First-principles data

As measured, KH4F5 (I41/a) has a density of 1.7 g/cm³ (scheelite type, single crystal, X-ray density, single-crystal X-ray diffraction). We ran r2SCAN on KH₄F₅ (I4₁/a, tetragonal) and found that its convex hull distance ΔE_hull is 0.0 meV/atom, its E_coh per atom is 3.46 eV per atom and its density ρ is 1.86 g/cm³.
When Ni₃Be₂Si₂ (R3m, rhombohedral) is calculated with r2SCAN, the nearest-neighbour Ni–Be distance is 2.23 Å and the nearest-neighbour Ni–Si distance is 2.24 Å.
We ran r2SCAN on Y₈Ge₃PSe₄ (R3̄m, rhombohedral) and found that its N(EF) is 0.16 per eV per atom.
When lanthanum pentaphosphide (LaP₅) (P2₁/m, monoclinic) is calculated with r²SCAN + spin-orbit coupling, the valence-band spin splitting is 0.00 meV, the valence-band linear Rashba/Dresselhaus spin-splitting coefficient is 0.00 eV Å, the spin splitting ΔCB is 0.00 meV and the spin-splitting strength α in the conduction band is 0.00 eV Å.
We ran r2SCAN on Ba₃Y₂O₅Br₂ (I4/mmm, tetragonal) and found that its Ba 5p orbital occupancy per atom is 5.9, its band center ε_5p − E_VBM of occupied Ba states is -11.20 eV, its Y 4d orbital occupancy per atom is 1.4, its band center ε_4d − E_VBM of occupied Y states is -1.78 eV, its O 2p orbital occupancy per atom is 5.1 and its band center ε_2p − E_VBM of occupied O states is -1.15 eV.
When BaAgBiS₃ (P2₁/m, monoclinic) is calculated with r²SCAN+rVV10, the shear modulus G is 24.6 GPa, the E is 63.1 GPa, the Poisson ratio is 0.28, the density ρ is 5.89 g/cm³, the bulk modulus under hydrostatic loading is 46.4 GPa and the universal anisotropy index (5G_V/GR + KV/KR − 6) is 1.0.
We ran r2SCAN on Pd₂Cu₅Au (I4/mmm, tetragonal) and found that its N(EF) is 0.29 per eV per atom.
When Fr2MgZn3F12 (R-3m) is calculated with r2SCAN, the average Fr Bader charge is 0.96 e, the average Mg Bader charge is 1.80 e, the average Zn Bader charge is 1.69 e and the average F Bader charge is -0.73 e.